Computed values

With r2SCAN, we obtain for a neutral Si vacancy (site 2 of 2) in HfSi5N8 [I-4] (28-atom cell, from the pure elements) (remark: doubtful: the cell, or its vacuum, may be too small for this result) an E$_{form}$ of 8.22 eV.
With PET-MAD-S 1.6 (machine-learned potential), we obtain for a neutral vacant Si site in fluorite-type cobalt disilicide [Fm$\bar{3}$m] (24-atom cell, Si-rich) an E$_{form}$ of 2.48 eV.
With PBE, we obtain for a neutral vacant Ge site (site 2 of 4) in GeSi$_{2}$ [Pm] (24-atom cell, Si-rich) an E$_{form}$ of 3.26 eV.
With SevenNet-l3i5 (machine-learned potential), we obtain for a neutral vacant N site in δ′-dititanium nitride (30-atom cell, N-rich) an E$_{form}$ of 4.92 eV.
With vdW-DF2, we obtain for neutral antisite Nb on the Te sublattice (next to 3 Nb) in NbSe$_{2}$Te$_{2}$W [P3m1] (24-atom cell, from the pure elements) (remark: doubtful: it includes the strain energy of another functional's geometry) an E$_{form}$ of 1.10 eV.
Calculations on neutral interstitial Lu in fluorite-type lutetium dihydride (24-atom cell, Lu-rich) with r2SCAN yield an E$_{form}$ of 7.17 eV.
With r2SCAN, we obtain for a neutral Cl vacancy in PbCl2 [Fm-3m] (24-atom cell, Cl-rich) an E$_{form}$ of 3.62 eV.
Calculations on a neutral vacant B site in BC$_{2}$N [Pmm2] (32-atom cell, from the pure elements) with PET-OMat-S (machine-learned potential) yield an E$_{form}$ of 5.85 eV.